According to DFT (r2SCAN), (Y, Ta) co-doped monoclinic HfO2 (P21/c) with 12.5% Y and 12.5% Ta on the cation sites (stress-free, one quasi-random Hf24Y4Ta4O64 cell) (remark: not checked against measurements) has a smallest pseudocubic lattice constant of 5.132 Å, a pseudocubic lattice parameter b_pc, with a_pc ≤ b_pc ≤ c_pc of 5.205 Å and a longest pseudocubic axis of 5.309 Å. At the ωB97X-D3(BJ) level, gaseous WO3⁻ (doublet, anion of: tungsten trioxide) shows an E_ZPE of 0.223 eV. At the RPBE//rev-vdW-DF2 level, CH3NH on Si-terminated MnP-type RhSi(011), axes b < a < c (remark: the same calculation in rev-vdW-DF2 missed its lab check) shows a formation energy relative to CH4(g), NH3(g) and H2(g) of 0.56 eV. At the hybrid DFT (HSE06) level, a C atom (bonded to 1 C at 1.53 Å and 3 Si at 1.90 to 1.93 Å; 1.2 Å from the defect's centre; 1.3 Å into the 4H-SiC from the interface at the Si face (0001) of 4H-SiC) at a regular C-C bond with added H (charge 0; spin moment 1 μB; 1.0 Å into the 4H-SiC from the interface at the Si face (0001) of 4H-SiC) in a stack of SiO2 on the polar faces of 4H-SiC (model 4) (remark: one small model of the interface; the passivant doesn't stay bonded at the defect; the named bond stays whole, and another breaks) shows a net charge on C from ground-state IAO population analysis of -0.79 e. According to r2SCAN ΔSCF on r2SCAN+rVV10 geometries, a Cl atom (bonded to B) of intact adsorbed BCl3 on clean α-Al2O3(0001) surface (coverage 0.73 per nm²) (remark: not checked against measurements; at best metastable, as a reacted form is lower; a bond of the surface opens) has an E_B(Cl 2p3/2) − E_B(Cl 2p3/2, Cl bonded to B in BCl3 gas) of -1.83 eV, a Cl 2p3/2 binding-energy shift excluding final-state relaxation, relative to Cl bound to B in gaseous BCl3 of -0.49 eV and an electronic relaxation part of the chlorine 2p3/2 XPS shift, referenced to Cl attached to B in BCl3 vapour of -1.34 eV. According to DFT (r2SCAN), In (No. 139) (body-centred tetragonal structure, in tension along [100], other stresses relaxed) (remark: in r2SCAN the structure is unstable, or nearly so, even before it's strained; past the peak, where the crystal may have given way) has a ΔV/V_0 at 2.8% tensile strain of 0.2 %. At the DFT (r2SCAN) level, a Ga atom (bonded to 4 O; 3.41 Å from the defect) at an O vacancy holding one H (charge +1; as H on metal; the missing O was bonded to 1 In and 2 Ga; nearest metals Ga at 1.8 Å, In at 1.9 Å, Ga at 2.2 Å, Ga at 3.6 Å and Ga at 3.7 Å) in a-In–Ga–Zn–O with cation ratio In:Ga:Zn = 1:2:1 (remark: not checked against measurements; a learned potential made the glass; includes a lasting rearrangement of the glass; without the cell's charged background, about 0.2 eV higher per unit of positive charge; with the core hole its sign may differ) shows an initial-state chemical shift of the Ga 1s binding energy from its mean in the defect-free film of -0.26 eV and a change in the atom's initial-state Ga 1s binding energy on introducing the defect of -0.13 eV. According to DFT-PBEsol, tetragonal (P42/nmc) ZrO2:Nd with Nd at a cation-site fraction of 6.25% and compensating V_O at an O-site fraction of 1.56% (stress-free, one quasi-random Zr30Nd2O63 cell) (remark: the same calculation in r2SCAN+rVV10 missed its lab check; the cell is held, and may deform if free) has an ε_r^S (static, mean) of 46.2, a smallest principal static relative permittivity, strain-clamped of 26.2, an intermediate principal static dielectric constant at constant strain of 49.5 and an ε_max^S (static, largest principal value) of 62.8. At the r2SCAN+rVV10 level, AlCl3 adsorbed on hydroxylated wurtzite ZnO(0001) with 5.6 bridging OH per nm² (coverage 0.92 per nm², reacted: split into AlCl2 (on O and Zn) and Cl (on Zn), 1 Al-Cl bond opened) (remark: not checked against measurements; the slab has an unscreened polarization field; counts from the monomer, though the vapour can be largely dimers; other products may be lower) shows a reactive adsorption energy from the gas (negative if exothermic) of -4.99 eV. At the scalar-relativistic r2SCAN level, an isolated neutral Mg–Pb atom pair (lowest electronic state found, the interaction energy over the bare nuclei's repulsion) (remark: not checked against measurements) shows a screening function of the repulsive pair potential at 0.6 Å of 0.0351, a screening function of the repulsive pair potential at 0.7 Å of 0.0247, a screening function of the repulsive pair potential at 0.8 Å of 0.0178 and a screening function of the repulsive pair potential at 0.9 Å of 0.0129. According to DFT (LDA), polar orthorhombic (Pca21) HfO2 with 12.5% Ce on the cation sites, the dopants filling adjacent cation planes in turn, normal to the b axis (stress-free, Hf28Ce4O64 cell, uniform polarization reversal through the tetragonal structure) (remark: not checked against measurements) has an energy barrier to polarisation reversal, ΔE_b of 47.0 meV per formula unit, a total energy change on polarization reversal with the dopant configuration frozen of -0.2 meV per formula unit and a P_sp (half the switching charge along c) of 49.7 μC/cm². According to DD-r2SCAN, the Vac_{O}-Zr_{Hf} associate in m-HfO2 (on the O site with 3 Hf neighbours at a mean 2.08 Å, net spin 1 μB at charge +1 and 0 μB at charge 0, in a metastable form at charge 0) (remark: such barriers missed their lab check, and real ones can be far lower) has a classical thermal barrier for electron capture from the 1D configuration-coordinate model, starting charge state +1 of 0.29 eV and an electron capture barrier from Marcus theory (initial charge state +1) of 0.22 eV. At the HSE06 on r2SCAN+rVV10 geometries level, Mg-substituted m-phase ZrO2 (P21/c) with a Mg cation fraction of 3.12% and a compensating O-vacancy fraction of 1.56% (clamped to the polar phase's (111) plane at -1% biaxial strain, in its own lowest orientation, one quasi-random Zr31MgO63 cell) (remark: not checked against measurements; the monoclinic phase is strongly distorted) shows a relative energy with respect to the ferroelectric Pca2_1 film of 3.6 meV per formula unit. At the r2SCAN+rVV10 level, a freestanding (110)-oriented Hf0.5Zr0.5O2 thin film 8 cation layers thick, cut from the ferroelectric orthorhombic Pca2_1 phase (polar axis c, Hf and Zr in alternate planes, with 1 × (3 O replaced by 2 N) on each face per 37 Å² cell) (remark: not checked against measurements; the k-mesh can miss a band edge) shows an electron affinity from the bulk band edge for the surface with the higher vacuum level of 1.43 eV and an E_vac − E_CBM(bulk) at the face with the lower vacuum level of 1.08 eV. According to rev-vdW-DF2, an adlayer of atomic Mo on Mo(321) (1.11 nm² cell) (remark: lies above a mixture of thinner and denser layers in rev-vdW-DF2) has a work function Φ at 3.6 nm⁻² of 4.35 eV, a mean atoms-in-molecules (Bader) net charge per adsorbate at 3.6 per square nanometre of -0.12 e, a work function Φ at 7.2 nm⁻² of 4.32 eV, a mean atoms-in-molecules (Bader) net charge per adsorbate at 7.2 per square nanometre of -0.11 e, a work function Φ at 9.0 nm⁻² of 4.34 eV and a mean atoms-in-molecules (Bader) net charge per adsorbate at 9.0 per square nanometre of -0.09 e. At the PBEsol ΔSCF on r2SCAN+rVV10 geometries level, a Pt atom (bonded to 4 O) of gaseous bis(acetylacetonato)platinum (Pt(acac)2) (isolated molecule) (remark: its lab check passed, but lacked some of these elements; less sure for a transition metal in a compound) shows a core-level Pt 4f7/2 binding-energy shift (relative to Pt bonded to 8 C in gaseous Pt(MeCp)Me3) of -0.66 eV. At the HISS level, the H_{i}-Hf_{Si} associate in alpha-quartz O2Si (net spin 1 μB at charge 0 and 0 μB at charge -1, in a metastable form at charge -1) (remark: one charge is never the lowest (negative U); this method missed its lab check) shows a (-/0) thermodynamic transition level above the valence band edge of 5.12 eV and a (-/0) thermodynamic transition level below the conduction band edge of 3.86 eV. At the r2SCAN-D4/SMD//B3LYP-D4 with 12 explicit outer waters level, H⁺ release from C6H6O3 forming C6H5O3⁻ in aqueous medium (ligand, in any protonation state: maltolate) (remark: the method's mean absolute error on like measurements is 2.0 log units) shows an acid dissociation constant (pKa) at 25 °C of 4.7. According to B2GP-PLYP-D3(BJ)//ωB97X-D3(BJ), gaseous WO(NMe2) (name: (dimethylamido)oxotungsten) (remark: not checked against measurements; a ground state's spin is unsure) has an AIE of 6.96 eV, an adiabatic electron affinity (AEA) of 1.13 eV and a vertical electron detachment energy of the anion of 1.20 eV. According to DFT (r2SCAN), a vacancy of O in Si2N2O (Cmc21) (charge +2) (remark: such values missed their lab check; the frozen core may make Si's shifts 10 to 20% too large) has an initial-state E_B(defective) − E_B(pristine) for Si 2p, averaged over 2 atoms 2.2 Å from the defect center of 1.89 eV, an initial-state E_B(defective) − E_B(pristine) for Si 2p, averaged over 2 atoms 3.4 Å from the defect center of 1.35 eV and an initial-state E_B(defective) − E_B(pristine) for Si 2p, averaged over 2 atoms 3.7 Å from the defect center of 1.34 eV. At the DFT (LDA) level, tetragonal (P42/nmc) HfO2:Cd with Cd at a cation-site fraction of 6.25% and compensating V_O at an O-site fraction of 3.12% (stress-free, one quasi-random Hf30Cd2O62 cell) (remark: not checked against measurements; the tetragonal cell is distorted, and is tetragonal only on average) shows a mean optical dielectric constant of 5.13. According to r2SCAN+rVV10, the reaction OctSH → C8H17S* + H* (by S-H scission; OctSH = 1-octanethiol) on bare Cu(111) (1.48 nm² cell) (remark: this method missed its lab check on barriers) has an activation barrier from the adsorbed state of 0.49 eV and an apparent activation energy relative to the separated reactants of -1.15 eV. According to r2SCAN ΔSCF, the point defect N_{i} in cubic diamond (C) (charge +1, atom: N with 3 C at 1.26 to 1.40 Å, part of the defect) (remark: such values missed their lab check) has an initial-state N 1s binding-energy shift with respect to the N_C defect with charge +1 of -4.24 eV. At the ωB97X-D3(BJ) level, gaseous GeMe(OH)2⁻ (singlet, anion of: dihydroxo(methyl)germanium) shows a Ge–C separation of 2.028 Å, a min. Ge-O distance (centre to ligand) of 1.884 Å, a center-to-ligand d_max(Ge–O) of 1.898 Å, a smallest ∠(C–Ge–O) of 92 degrees, a max. bond angle C-Ge-O of 97 degrees and a ∠O–Ge–O of 97 degrees.